Task: estimate the PET-OMat-S (machine-learned potential) result for NbGa (Cmcm).
Answer: K_0 147 GPa

Q: What does SG4 give for CdLa3O (Pm-3m)?
A: The K_0 is 68 GPa.

Task: estimate the PET-OMat-S+D3(BJ) (machine-learned potential) result for MgCd3Ge2O8 (R-3m).
Answer: K_0 146 GPa

Task: estimate the MACE-MPA-0 (machine-learned potential) result for LaAg4In (F-43m).
Answer: K_0 70 GPa

Task: estimate the SevenNet-0 (machine-learned potential) result for PdNiGeSi (Pmc21) (remark: doubtful: it relaxed to a cell whose proportions differ from the given one's by over 8%).
Answer: K_0 140 GPa

Task: estimate the DFT-PBEsol result for Nb4TiCN4 (P-6m2).
Answer: K_0 312 GPa

Q: What does DFT-PBEsol give for YAuO2 (R-3m)?
A: The K_0 is 126 GPa.

Q: What does DFT-PBEsol give for Sr5Ga (P4/mmm)?
A: The K_0 is 16 GPa.

Task: estimate the PET-OMat-S (machine-learned potential) result for LiZrIrGe (F-43m).
Answer: K_0 147 GPa

Task: estimate the hybrid DFT (HSE06) result for Ba2ScAuO6 (Fm-3m).
Answer: K_0 153 GPa

Q: What does DFT-PBEsol give for LaSi2TaO8 (I-4)?
A: The K_0 is 212 GPa.

Task: estimate the PET-OMat-S (machine-learned potential) result for GaIn3As2PSb (Pm).
Answer: K_0 47 GPa

Q: What does MACE-MPA-0 (machine-learned potential) give for ScLaO3 (C2/c)?
A: The K_0 is 140 GPa.

Task: estimate the HSE06+D3(BJ) result for C4F12P2 (P-1).
Answer: K_0 6 GPa

Q: What does PET-OMAD-S (machine-learned potential) give for Zr4Mo (C2/m)?
A: The K_0 is 98 GPa.

Q: What does MACE-MPA-0 (machine-learned potential) give for TaPd2 (Cmcm) (remark: doubtful)?
A: The K_0 is 216 GPa.

Q: What does MACE-MPA-0 (machine-learned potential) give for MgAs2O4 (C2/m)?
A: The K_0 is 30 GPa.

Q: What does PET-OMat-S (machine-learned potential) give for BaCo2O6 (P-31m)?
A: The K_0 is 87 GPa.

Task: estimate the DFT-PBEsol result for Ba2Ag (R-3m).
Answer: K_0 11 GPa

Q: What does DFT-PBEsol give for RbKH2 (R3m)?
A: The K_0 is 13 GPa.

Task: estimate the DFT-PBEsol result for Ti2Hg (I4/mmm).
Answer: K_0 120 GPa

Task: estimate the DFT-PBEsol result for TaW2C2 (Immm).
Answer: K_0 312 GPa

Q: What does DFT-PBEsol give for La4AuGa (P4/mmm)?
A: The K_0 is 32 GPa.

Task: estimate the DFT (LDA) result for ScBrI2 (Cm).
Answer: K_0 10 GPa